{"compound": "a-SiCN:H with 39 at.% H (modeled as Si36N22C28H54)", "system": "reaction Si-CH3 + H2O → Si-OH + CH4 of one molecule with one Si-CH3 bond, at one 1.85 Å bond picked for a low product, with the attacked Si bonded to 2 N and 2 C, and the leaving C to 3 H and 1 Si at angles of 108°, 110° and 114° to the bond, at the transition state", "method": "r2SCAN+rVV10", "remark": "the glass is a bond-switching model", "imaginary wavenumber with the rest of the glass held still [cm-1]": 1044, "distance from the attacked Si to the leaving C [Å]": 2.17, "distance from the attacked Si to the molecule's O [Å]": 1.92, "distance from the molecule's O to the transferred H [Å]": 1.18, "distance from the leaving C to the transferred H [Å]": 1.38}